When Si2Sb2Te (Cmc21) is calculated with r2SCAN+rVV10, the net moment is 0.00 μB/atom.

When CoAuSe2 (R-3m) is calculated with r2SCAN+rVV10, the net moment is 0.00 μB/atom.

We ran r2SCAN+U on CoMnBO5 (P-1) (remark: the magnetic order is undecided) and found that its net moment is 0.00 μB/atom.

We ran r2SCAN+rVV10 on Sc2TiSnO6 (R-3) and found that its net moment is 0.00 μB/atom.

We ran r2SCAN+U on NiIr2O5 (Pnnm) (remark: the magnetic order is undecided) and found that its net moment is 0.00 μB/atom.

We ran DFT (r2SCAN) on Li4TaO4 (I4/m) and found that its net moment is 0.00 μB/atom.

When TiCu4As2P2 (I4/mmm) is calculated with r2SCAN+rVV10 (remark: the magnetic order is undecided), the net moment is 0.00 μB/atom.

When V2SiO5 (Fddd) is calculated with r2SCAN+U, the net moment is 0.00 μB/atom.

We ran r2SCAN+rVV10 on MnBe2Sb (P4/nmm) and found that its net moment is 0.00 μB/atom.

We ran r2SCAN+rVV10 on Nb2SeO6 (C2) and found that its net moment is 0.00 μB/atom.

When Co2RhBi3 (P63/mcm) is calculated with r2SCAN+rVV10, the net moment is 0.45 μB/atom.

When Ca2Os2O7 (Imm2) is calculated with DFT (r2SCAN), the net moment is 0.00 μB/atom.

We ran r2SCAN+rVV10 on AlZrMoS5 (R-3m) and found that its net moment is 0.01 μB/atom.

We ran DFT (r2SCAN) on BaMnO2 (Pna21) and found that its net moment is 0.00 μB/atom.

When SiSe (Cmcm) is calculated with r2SCAN+rVV10, the net moment is 0.00 μB/atom.

When Be3(BO3)(CO3)(OH) (P1) is calculated with hybrid DFT (HSE06), the net moment is 0.00 μB/atom.

When YCu2Si (Pmmn) is calculated with DFT (r2SCAN), the net moment is 0.00 μB/atom.

We ran r2SCAN+U+rVV10 on MoF4 (Fdd2) and found that its net moment is 0.00 μB/atom.

When LaTa5N4 (P2/m) is calculated with DFT (r2SCAN), the net moment is 0.00 μB/atom.

We ran DFT (PBEsol) on MgV2Pd2 (I4/mmm) (remark: the magnetic order is undecided) and found that its net moment is 0.20 μB/atom.

We ran DFT (r2SCAN) on V2O5 (Cc) and found that its net moment is 0.00 μB/atom.

We ran r2SCAN+U+rVV10 on CrF5 (Pbcm) and found that its net moment is 0.00 μB/atom.

We ran r2SCAN+U on AgCuFeCrO4 (R3m) (remark: the magnetic order is undecided) and found that its net moment is 0.25 μB/atom.

We ran DFT (r2SCAN) on SrMnBi2 (I4/mmm) and found that its net moment is 0.00 μB/atom.